First-principles data

compound & case & method & remark & ¹⁷O quadrupolar coupling constant C_Q [MHz] \\
\hline
amorphous In-Ga oxide (In:Ga = 3:1) & O atom (bonded to 2 In and 1 Ga; 3.99 Å from the defect) at interstitial H (charge -1; as a hydroxyl; nearest metals In at 2.5 Å, Ga at 2.7 Å, In at 2.8 Å, In at 2.8 Å and In at 3.1 Å) & HSE06 on r²SCAN geometries & such values missed their lab check; a learned potential made the glass; metals trap two of the electrons, and in HSE06 such forms are almost never as stable as charge +1 & 4.63 \\